First-principles data

- Si(OH)3-NH2 + HF reaction in water (Si–N bond breaking, silicon nitride cluster model), 3 extra explicit H2O, [etchant] = 1 M, associative pathway: r²SCAN-D4/SMD//B3LYP-D4 (remark: this method missed its lab check; the change with temperature is unreliable; ωB97M-V's Si-N barriers are far below those from measured etch rates) log10 of the Eyring rate constant per bond (s⁻¹) at 80 °C and 1 M etchant 10.4
- excess hydrogen atom in a-W2N, averaged over supercells, no ZPE correction: PBEsol on rescaled r²SCAN geometries (remark: not checked against measurements; the glass itself settled at a site, which makes this unsure; for H in metallic glasses such barriers are mostly above the measured ones; a learned potential made the glass) activation energy of the diffusion coefficient 1.04 eV
- bare W(100) slab, one impact of a neutral 25 eV He atom, incidence: normal, impact parameters: 1.27 Å (first-layer W) and 1.01 Å (W, 1.5 Å deep), slab temperature: 0 K, depth origin: topmost host atom, positive downward: r²SCAN molecular dynamics (remark: one trajectory, not a mean) slab kinetic energy at 12.4 fs 0.18 eV, slab kinetic energy at 13.7 fs 0.74 eV, slab kinetic energy at 19 fs 3.08 eV, slab kinetic energy at 23.5 fs 3.39 eV, slab kinetic energy at 27.6 fs 3.18 eV, slab kinetic energy at 31.7 fs 2.90 eV
- Mo (Im-3m), Au on Mo's site at the 1/2⟨111⟩ edge dislocation, Burgers vector 1/2⟨111⟩, line along ⟨112⟩, glide plane (110), one defect per 7.7 Å of line: DFT (PBEsol) Au nearest-neighbour distance in bulk 2.78 Å, Lowdin charge of Au, bulk 0.59 e